Computed values

compound	space group	functional	energy of formation [eV/atom]
Mg4SSeTe2	P-42m	r2SCAN	-1.3